We ran r2SCAN with HSE06's shift on amorphous Al40Zn39Sn21 oxide (remark: a learned potential made the glass) and found that its optical constant n at 633 nm is 1.893.

When amorphous 51MgO-49SiO2 (mol%) is calculated with HSE (remark: a learned potential made the glass), the calculated band gap Eg including band-tail states is 5.30 eV.

We ran r2SCAN+rVV10 on a-Si40C60 (mass density 2.815 g cm⁻³) (remark: a learned potential made the glass) and found that its elastic modulus (E) is 295 GPa, its avg. bond length is 1.855 Å, its per-atom formation energy is 0.344 eV per atom and its pressure P is -7.2 GPa.

We ran r2SCAN with HSE06's shift on amorphous Zr48La26Si14Ti12 oxide (remark: a learned potential made the glass) and found that its calculated optical gap E_opt from Tauc extrapolation is 4.57 eV and its optical constant n at 633 nm is 2.076.